Computed values

rhombohedral SrCaNiZn (space group No. 160)
functional: r2SCAN+rVV10
incompressibility: 29 GPa

Ba3GeP4 (space group Pnma)
functional: r2SCAN+rVV10
energy offset between the first and second valence bands: 0.00 eV

orthorhombic Ta2NiAs (space group No. 38)
functional: DFT (r2SCAN)
real part ε_1 of the complex permittivity for 633 nm light: 8.4
optical dielectric constant (imaginary part, 633 nm): 24

tetragonal Pd2TaIn (space group No. 123)
functional: DFT (r2SCAN)
cell volume per atom: 16.7 Å3/atom